Calculations on Cd2HgBeS4 (space group Pmm2) with r2SCAN meta-GGA yield an electron effective mass m* of 0.18 m₀.

Calculations on Al2 Ga1 P2 Sb1 (space group I-4m2, tetragonal) with rSCAN yield an electron effective mass m* of 0.34 m₀.

Calculations on Ca1 O1 S3 Y2 (space group Cm, monoclinic) with HSE06 hybrid DFT yield an electron effective mass m* of 0.83 m₀.

Calculations on Mg1 Pb1 Se2 (space group P-3m1, trigonal) with vdW-DF-cx yield an electron effective mass m* of 0.27 m₀.

Calculations on As1 O3 Sc1 (space group R3m, rhombohedral) with HLE16 yield an electron effective mass m* of 2.51 m₀.

With r2SCAN meta-GGA, we obtain for ScIn2AlN4 (space group Cmmm) an electron effective mass m* of 0.18 m₀.

Calculations on Cs2 O6 Ru1 Sr1 (space group Fm-3m, cubic) with HSE06 hybrid DFT yield an electron effective mass m* of 0.84 m₀.

Calculations on ordered SnS<sub>1.25</sub>Se<sub>0.75</sub> (space group P3m1, trigonal) with r²SCAN+D3(BJ) yield an electron effective mass m* of 0.61 m₀.

Calculations on Ga1 In1 S1 Se2 (space group Cc, monoclinic) with HSE12s yield an electron effective mass m* of 0.19 m₀.

Calculations on Hg1 Mg1 Se3 Zn1 (space group Pmm2, orthorhombic) with r2SCAN meta-GGA yield an electron effective mass m* of 0.12 m₀.

Calculations on Cs1 Lu1 O2 (space group P6<sub>3</sub>/mmc, hexagonal) with r2SCAN meta-GGA yield an electron effective mass m* of 0.45 m₀.

With r2SCAN meta-GGA, we obtain for Br3 Cl2 I1 Rb6 (space group C2, monoclinic) an electron effective mass m* of 0.39 m₀.

With DFT-LDA, we obtain for LuOH (space group R-3m) an electron effective mass m* of 0.69 m₀.

Calculations on As1 Be4 Cs1 P2 (space group P4/mmm, tetragonal) with LAK yield an electron effective mass m* of 0.38 m₀.

With TASK, we obtain for Bi4 Rh4 S1 Se3 (space group R3, rhombohedral) an electron effective mass m* of 0.38 m₀.

Calculations on Mg1 Pb1 S1 Se1 (space group C2/m, monoclinic) with r2SCAN meta-GGA yield an electron effective mass m* of 0.32 m₀.

With AK13, we obtain for Ag1 Ba2 P1 (space group R3m, rhombohedral) an electron effective mass m* of 0.67 m₀.

Calculations on As2 Ga4 N1 Sb1 (space group I-4, tetragonal) with TASK yield an electron effective mass m* of 0.05 m₀.

With HSE06 hybrid DFT, we obtain for Al1 As5 Ga2 Tl2 (space group I-4m2, tetragonal) (remark: doubtful: the gap is so narrow that the bands may be inverted) an electron effective mass m* of 0.02 m₀.

Calculations on Ga1 In2 N6 Sc3 (space group P3m1, trigonal) with r2SCAN meta-GGA yield an electron effective mass m* of 0.22 m₀.

Calculations on Al2 As3 In2 Sb1 (space group R3m, rhombohedral) with LAK (remark: doubtful: the gap is so narrow that the bands may be inverted) yield an electron effective mass m* of 0.08 m₀.

Calculations on Ag2 Cd1 S3 Se1 Si1 (space group Cm, monoclinic) with DFT (PBEsol) yield an electron effective mass m* of 0.15 m₀.

With HSE06 hybrid DFT, we obtain for Ba4 Bi1 O1 Sb1 (space group I4mm, tetragonal) an electron effective mass m* of 0.23 m₀.

Calculations on Ca1 O8 Sn2 Sr3 (space group Pm, monoclinic) with HSE06 hybrid DFT yield an electron effective mass m* of 0.37 m₀.

Calculations on In2 N6 Sc3 Y1 (space group P2/m, monoclinic) with DFT (PBEsol) yield an electron effective mass m* of 0.29 m₀.

Calculations on Bi1 Sb2 Sc1 Te6 (space group R3m, rhombohedral) with r²SCAN+rVV10 yield an electron effective mass m* of 0.42 m₀.

With DFT-LDA, we obtain for CsTiO6Br (space group P312) an electron effective mass m* of 0.70 m₀.

Calculations on Hg1 Pb1 Se2 (space group R3m, rhombohedral) with rVV10 yield an electron effective mass m* of 0.98 m₀.

With DFT-LDA, we obtain for Al3 Ga1 N5 Sc1 (space group Imm2, orthorhombic) an electron effective mass m* of 0.50 m₀.

Calculations on Hf2H4Se3S (space group Cm) with HSE06+D3(BJ) (remark: doubtful) yield an electron effective mass m* of 0.49 m₀.

Calculations on Ag1 Al1 Se4 Si1 (space group I-4, tetragonal) with DFT (PBEsol) yield an electron effective mass m* of 0.22 m₀.

With DFT (PBEsol), we obtain for In1 K1 Mo2 O8 (space group P-3m1, trigonal) (remark: doubtful) an electron effective mass m* of 2.75 m₀.